Calculated properties

Within DFT-r2SCAN, Zr5B8Sb2 (P-6m2) is found to have a density of 6.29 g/cm³, an energy above competing phases of 75 meV/atom, a cohesive energy of 6.44 eV/atom and a states at Fermi level of 0.19 per eV per atom.
The (0 0 1) facet of W3Al (P4/nmm) was studied in DFT-PBEsol, where its surface energy equals 1.53 J/m2.
The (10-10) facet of KAg2Au3 (P6/mmm) was studied in RPBE (remark: relaxed again to a volume 8% larger than its try's), where its adsorption energy of NH3 by RPBE equals -0.31 eV.
Within r2SCAN+rVV10, the (1 0 -1) facet of Mg3HfO2(BO3)2 (P21/c) is found to have a surface energy of 1.20 J/m2.
As2Se3 (P21212) was studied in r2SCAN+D4, where its energy of formation equals -0.11 eV/atom. In the lab, As2Se3 (phase not stated) shows a formation enthalpy of -24.5 kcal/mol (298 K).
Within DFT-r2SCAN, Cu3Ga (Fm-3m) is found to have an energy of formation of -0.09 eV/atom.
Within DFT-HSE06, Ga2Nb11O18 (P-1) is found to have a calculated band gap of 0.56 eV.
Cd2Al2Te5 (C2) was studied in HSE06+D3, where its net moment equals 0.00 μB/atom.